KU2S6 (Immm, orthorhombic) | r2SCAN meta-GGA (remark: doubtful: this method may have relaxed the cell to another structure than the given one) | density of states within about 0.2 eV of the Fermi level 0.478 states/eV per atom | spin polarisation near the Fermi level 99.98 % | largest spin moment on one atom 2.449 μB
MnAl2Ge (P63/mmc, hexagonal) | r²SCAN-L | density of states within about 0.2 eV of the Fermi level 0.472 states/eV per atom
Ta4Mo3 (P6/mmm, hexagonal) | TPSS | density of states within about 0.2 eV of the Fermi level 0.921 states/eV per atom
NbVBr6 (Fm-3m, cubic) | r2SCAN meta-GGA | density of states within about 0.2 eV of the Fermi level 0.554 states/eV per atom | spin polarisation near the Fermi level -99.28 % | largest spin moment on one atom 2.578 μB
RuCu3Al3 (R3m, rhombohedral), +1% uniaxial deformation along [11-20] | DFT (PBEsol) | density of states within about 0.2 eV of the Fermi level 0.548 states/eV per atom | energy relative to the unstrained cell 0.391 meV/atom | uniaxial stress, positive in tension 0.994 GPa
MgCdCo2Ni2In2 (P-4m2, tetragonal), at a pressure of 8 GPa | DFT (PBEsol) | density of states within about 0.2 eV of the Fermi level 0.552 states/eV per atom | largest spin moment on one atom 0.000 μB
Ag2MoBr6 (R-3, rhombohedral), +1% uniaxial deformation along [11-20] | rev-vdW-DF2 | density of states within about 0.2 eV of the Fermi level 0.521 states/eV per atom | spin polarisation near the Fermi level 99.87 % | largest spin moment on one atom 1.775 μB | energy relative to the unstrained cell 0.183 meV/atom | uniaxial stress, positive in tension 0.255 GPa
Pt2CoNiGe2 (P-4m2) | v2-sregTM | density of states within about 0.2 eV of the Fermi level 0.438 states/eV per atom